cubic PdSe (palladium(II) selenide) in Fm-3m by SevenNet-l3i5 (machine-learned potential) => E − E(P42/m) 109.5 meV atom⁻¹
cubic PtSe in Fm-3m by SCAN (remark: doubtful: it includes the strain energy of another functional's geometry) => E − E(P42/m) 335.9 meV atom⁻¹
cubic PdS (palladium(II) sulfide) in Fm-3m by LDA (remark: doubtful: it includes the strain energy of another functional's geometry) => E − E(P42/m) 180.6 meV atom⁻¹